Calculated properties

According to DFT (LDA), a bilayer of α-In2Se3-type In2S3 (fourfold side up) on α-In2Se3-type In2S3 (fourfold side down) midway between AbBcA BaCcB and AbBcA CbAaC stacking (-4% in-plane biaxial strain, sites labeled bottom to top, uppercase for anions and lowercase for cations) (remark: not checked against measurements; a layer's own planes slip at some shifts, so it may keep its form only by symmetry) has an energy relative to AbBcA BaCcB stacking of 16.46 meV per unit cell and an interlayer spacing between the facing atomic planes of 2.977 Å.